Relaxed structures from a DFT study of Si on As's site next to Te on As's site in GaAs (F-43m)

They can include metastable forms, forms that only their symmetry keeps from distorting, and reference structures, such as a clean host or a free molecule. Many lattices were held, and may come from another functional. Learned potentials proposed many of the starting structures, and made any amorphous part.

A supercell with the defect (106 As, 108 Ga, 1 Si and 1 Te atoms), relaxed in r2SCAN:
216
Lattice="0 0 -17.0037 17.0042 0 0 0 -17.0043 0" pbc="T T T"
Ga 11.329 -17.001 -16.998
Ga 8.504 -14.169 -17.002
Ga 14.148 -14.148 -16.997
Ga 17.002 -11.329 -16.999
Ga 2.838 -8.493 -16.998
Ga 14.169 -8.504 -17.002
Ga 8.493 -2.838 -16.998
Ga 16.88 -16.879 -16.885
Ga 3.015 -3.014 -16.906
As 1.43 -15.56 -15.557
As 7.086 -15.587 -15.586
As 12.749 -15.585 -15.584
As 4.253 -12.751 -15.586
As 9.918 -12.751 -15.585
As 15.585 -12.749 -15.584
As 1.419 -9.918 -15.586
As 7.087 -9.918 -15.586
As 12.751 -9.918 -15.585
As 4.267 -7.086 -15.588
As 9.918 -7.087 -15.586
As 15.587 -7.086 -15.586
As 1.407 -4.266 -15.555
As 7.087 -4.267 -15.587
As 12.751 -4.253 -15.586
As 4.266 -1.407 -15.555
As 9.918 -1.419 -15.586
As 15.56 -1.43 -15.557
Ga 5.671 -14.17 -14.17
Ga 11.332 -14.167 -14.167
Ga 2.835 -11.332 -14.168
Ga 8.5 -11.334 -14.17
Ga 14.167 -11.333 -14.167
Ga 0.001 -8.505 -14.168
Ga 5.664 -8.503 -14.169
Ga 11.334 -8.5 -14.17
Ga 2.842 -5.693 -14.161
Ga 8.503 -5.665 -14.169
Ga 14.17 -5.67 -14.169
Ga 5.694 -2.842 -14.161
Ga 11.332 -2.835 -14.168
Ga 8.505 -0.001 -14.168
Ga 14.15 -16.999 -14.149
Ga 16.999 -14.15 -14.149
Ga 0.005 -2.839 -14.148
Ga 2.839 -0.005 -14.148
As 9.919 -15.586 -12.752
As 7.086 -12.753 -12.753
As 12.752 -12.752 -12.752
As 9.919 -9.918 -12.753
As 15.586 -9.919 -12.752
As 7.087 -7.087 -12.754
As 12.753 -7.086 -12.753
As 4.254 -4.254 -12.754
As 4.253 -15.582 -12.747
As 15.585 -15.585 -12.749
As 1.42 -12.745 -12.744
As 4.253 -9.922 -12.75
As 1.417 -7.094 -12.744
As 9.922 -4.253 -12.75
As 15.582 -4.253 -12.747
As 1.417 -1.417 -12.741
As 7.094 -1.417 -12.744
As 12.745 -1.42 -12.744
Ga 17.002 -17.002 -11.33
Ga 2.836 -14.167 -11.331
Ga 8.502 -14.169 -11.336
Ga 14.167 -14.167 -11.333
Ga -0.001 -11.332 -11.332
Ga 5.67 -11.336 -11.335
Ga 11.334 -11.334 -11.336
Ga 2.837 -8.507 -11.332
Ga 8.501 -8.501 -11.337
Ga 14.169 -8.502 -11.336
Ga 0.001 -5.672 -11.333
Ga 5.671 -5.671 -11.336
Ga 11.336 -5.67 -11.335
Ga 2.842 -2.842 -11.333
Ga 8.507 -2.837 -11.332
Ga 14.167 -2.836 -11.331
Ga 5.672 -0.001 -11.333
Ga 11.332 0.002 -11.332
As 1.417 -15.585 -9.918
As 7.087 -15.586 -9.919
As 12.752 -15.586 -9.919
As 4.253 -12.751 -9.919
As 9.919 -12.752 -9.919
As 15.586 -12.752 -9.919
As 1.417 -9.92 -9.919
As 7.086 -9.919 -9.919
As 12.753 -9.919 -9.919
As 4.253 -7.086 -9.918
As 9.919 -7.086 -9.92
As 15.586 -7.087 -9.919
As 1.419 -4.254 -9.918
As 7.086 -4.253 -9.918
As 12.752 -4.253 -9.919
As 4.254 -1.419 -9.918
As 9.92 -1.417 -9.919
As 15.585 -1.417 -9.918
Ga 2.839 -17.002 -8.506
Ga 0 -14.168 -8.504
Ga 5.672 -14.166 -8.506
Ga 11.335 -14.169 -8.502
Ga 2.838 -11.332 -8.507
Ga 8.503 -11.335 -8.503
Ga 14.169 -11.335 -8.502
Ga 0 -8.506 -8.505
Ga 5.672 -8.502 -8.501
Ga 11.335 -8.503 -8.503
Ga 2.838 -5.67 -8.499
Ga 8.502 -5.672 -8.501
Ga 14.166 -5.672 -8.506
Ga 5.67 -2.838 -8.499
Ga 11.332 -2.838 -8.507
Ga 17.002 -2.839 -8.506
Ga 8.506 0 -8.505
Ga 14.168 0 -8.504
As 4.254 -15.582 -7.092
As 9.919 -15.586 -7.086
As 15.586 -15.585 -7.087
As 7.087 -12.752 -7.086
As 12.753 -12.753 -7.086
As 1.415 -12.744 -7.094
As 4.253 -9.921 -7.089
As 9.919 -9.919 -7.086
As 15.586 -9.919 -7.086
As 1.42 -7.095 -7.093
As 7.084 -7.084 -7.083
As 12.752 -7.087 -7.086
As 4.254 -4.254 -7.08
As 9.922 -4.253 -7.089
As 15.582 -4.254 -7.092
As 1.42 -1.42 -7.094
As 7.095 -1.42 -7.093
As 12.744 -1.414 -7.094
Ga 5.684 -16.999 -5.689
Ga 8.504 -14.168 -5.67
Ga 14.17 -14.169 -5.669
Ga 2.842 -14.149 -5.689
Ga 0.002 -11.332 -5.669
Ga 5.673 -11.332 -5.671
Ga 11.336 -11.335 -5.67
Ga 2.843 -8.504 -5.668
Ga 8.502 -8.502 -5.669
Ga 14.168 -8.504 -5.67
Ga 5.671 -5.671 -5.652
Ga 11.332 -5.673 -5.671
Ga 16.999 -5.684 -5.689
Ga 2.832 -2.831 -5.672
Ga 8.504 -2.844 -5.668
Ga 14.149 -2.842 -5.689
Ga 0.005 -0.005 -5.687
Ga 11.332 -0.002 -5.668
As 1.406 -15.56 -4.279
As 7.09 -15.587 -4.254
As 12.75 -15.585 -4.254
As 9.92 -12.752 -4.253
As 15.585 -12.75 -4.254
As 4.254 -12.749 -4.252
As 1.417 -9.918 -4.253
As 7.085 -9.917 -4.251
As 12.752 -9.919 -4.253
As 4.24 -7.086 -4.251
As 9.917 -7.085 -4.251
As 15.586 -7.09 -4.254
As 1.433 -4.298 -4.279
As 12.749 -4.254 -4.252
As 7.086 -4.24 -4.251
As 4.298 -1.433 -4.279
As 9.918 -1.417 -4.253
As 15.56 -1.406 -4.279
Ga 2.964 -16.891 -2.965
Ga 16.891 -2.964 -2.966
Ga 8.507 -17.002 -2.83
Ga 0.005 -14.151 -2.832
Ga 5.689 -14.153 -2.839
Ga 11.334 -14.167 -2.834
Ga 2.842 -11.325 -2.836
Ga 8.506 -11.331 -2.837
Ga 14.167 -11.334 -2.834
Ga 5.673 -8.489 -2.836
Ga 11.331 -8.506 -2.837
Ga 17.002 -8.507 -2.83
Ga 8.49 -5.673 -2.836
Ga 14.153 -5.689 -2.839
Ga 2.877 -5.645 -2.783
Ga 5.646 -2.877 -2.783
Ga 11.325 -2.842 -2.836
Ga 14.151 -0.005 -2.832
As 4.281 -15.567 -1.404
As 9.922 -15.582 -1.417
As 15.555 -15.555 -1.43
As 1.418 -12.742 -1.417
As 7.093 -12.744 -1.415
As 12.744 -12.744 -1.42
As 4.253 -9.912 -1.417
As 9.922 -9.922 -1.417
As 15.582 -9.922 -1.417
As 1.418 -7.096 -1.43
As 7.094 -7.094 -1.408
As 12.744 -7.093 -1.415
Si 4.282 -4.282 -1.436
As 9.912 -4.253 -1.417
As 15.567 -4.281 -1.404
Te 1.421 -1.421 -1.404
As 7.096 -1.418 -1.43
As 12.742 -1.418 -1.417
Ga 2.834 -14.155 -0.005
Ga 5.669 -11.328 -0.002
Ga 11.332 -11.332 0.002
Ga 8.506 -8.506 -0.005
Ga 0.022 -5.689 0.001
Ga 11.328 -5.669 -0.001
Ga 5.645 -5.645 -0.043
Ga 14.155 -2.834 -0.005
Ga 5.689 -0.022 0
